monoclinic ordered In0.75Ga0.25P (Pm) by SCAN → volume 24.1 Å³ per atom
tetragonal BiYSbO4Br (I4/mmm) by DFT-r2SCAN → me* 0.26 mₑ
rhombohedral Si2CGe(11-20) surface (R3m), 8.4 Å thick film by DFT-r2SCAN (remark: doubtful: the cells may differ in a second way, such as a distortion that only some of them made, so their differences needn't come from the stated change) → DOS at EF 0.171 states/eV per atom
trigonal AlGaIn2N4(11-20) surface (P3m1), 5.1 Å thick film by DFT-PBE → mean nearest-neighbour distance 1.938 Å, slab thickness between the outermost nuclei 3.672 Å, shortest interatomic distance 1.813 Å